DFT results

r2SCAN meta-GGA gives a 2D sheet of WMoS3Te (Cm) (2-layer-thick film) (remark: doubtful) an ionization potential of 6.00 eV. PET-OMat-S (machine-learned potential) gives Sr2CuWO6 (100) (I4/m) (film 8.0 angstroms in thickness) a surface energy γ of 0.86 J m-2. GAM predicts that Rh2PdZn3 (P4/mmm) has a density of states within about 0.4 eV of the Fermi energy of 0.520 states/eV per atom. MACE-MPA-0 (machine-learned potential) gives RuCo4Rh4 (Cm) a bulk modulus B0 of 235 GPa. rev-vdW-DF2 predicts that cubic BaMoO3 has a density of states within about 0.4 eV of the Fermi energy of 0.405 states/eV per atom. DFT (PBEsol) predicts that IrPd3 (I4/mmm) has a V/N of 14.3 Å³/atom. rVV10 predicts that VTe2 (P-6m2) has a length of lattice vector a of 3.672 Å and a c-axis length of 27.13 Å. r2SCAN meta-GGA predicts that zinc-blende CdSe (F-43m) has a length of lattice vector a of 6.138 Å, a theoretical density of 5.497 g/cc, a mean distance to the closest neighbouring atom of 2.658 Å and a separation of the closest pair of atoms of 2.658 Å. When it is measured, a = 6.052 Å (cubic) and the density is 5.66 g/cm³ (zinc blende). DFT (PBEsol) predicts that WNbPt2 (C2/m) has a V/N of 15.4 Å³/atom. HSE06 hybrid DFT gives a neutral Au vacancy in LiAuP2 (Cc) (32-atom cell, from the pure elements) (remark: doubtful: it includes the strain energy of another functional's geometry) an energy of formation of 1.64 eV. r2SCAN+SOC predicts that SrPd2Ga (P63/mmc) (remark: doubtful: it includes the strain energy of another functional's geometry) has an E_f of -0.74 eV per atom. PET-OMat-S (machine-learned potential) gives iridium substituting for nickel (Ir_{Ni}) (site 2 of 7) in PdNi7Ge4 (Pm) (1-in-14 replacement) a substitution energy of 0.31 eV. DFT-LDA predicts that a 2D sheet of TaMoSe4 has a calculated widest band gap in the vicinity of the Fermi level of 1.002 eV and a calculated HOMO-LUMO energy gap ΔEHL of 0.210 eV. rev-vdW-DF2 predicts that magnesium substituting for niobium (Mg_{Nb}) in lithium niobite (LiNbO2) (1-in-8 replacement) (remark: doubtful: the moment doesn't fit the electron count, so bands are partly filled on this k-mesh) has a cell spin magnetic moment of 0.556 Bohr magnetons and a largest atomic spin magnetic moment of 0.135 Bohr magnetons. rev-vdW-DF2 predicts that neutral lithium at an interstitial site (Li_{i}) in Ba2ZrSnO6 (Fm-3m) (40-atom host supercell, chemical potentials taken from the elemental phases) (remark: doubtful: it includes the strain energy of another functional's geometry) has an energy of formation of 2.74 eV. DFT (PBEsol) gives InSn (I41/amd) a V/N of 26.0 Å³/atom. DFT (PBEsol) predicts that In3BiTe (P21/m) has a V/N of 29.9 Å³/atom. r2SCAN meta-GGA predicts that a neutral Zn vacancy (site 1 of 2) in Hf4CuZn3 (P4/mmm) (32-atom cell) has a density of states within about 0.4 eV of the Fermi energy of 0.797 states/eV per atom. rVV10 predicts that a sheet of Pd2GeO6 (C2/m) (3 layers) has a reciprocal of the direction-averaged inverse hole effective mass of 2.118 m0. HSE06 hybrid DFT gives the (100) surface of HfTaSi (P4/nmm) (11.3 Å film) (remark: doubtful: it includes the strain energy of another functional's geometry) a surface energy γ of 2.67 J m-2. rMS-RPBEl gives Ti3Mo2Zn (P4/mmm) (remark: doubtful: it includes the strain energy of another functional's geometry) an E_f of -0.14 eV per atom. r2SCAN meta-GGA gives Al substituting for Pb (site 3 of 7) in Pb7SSe4Te2 (Fmm2) (1 in 14) a c-axis length of 44.26 Å, an average distance from the dopant site to its 6 nearest neighbors of 3.108 Å and a per-atom volume change ΔV/V0 of -1.381 %. HSE06@PBE predicts that the (11-20) surface of InAlPSb (P3m1) (8.5 Å film) has an ionization potential of 5.45 eV. HSE06 hybrid DFT predicts that the (100) surface of In2Al3Sb5 (I-4m2) (8.9 Å film) has a surface energy γ of 0.53 J m-2.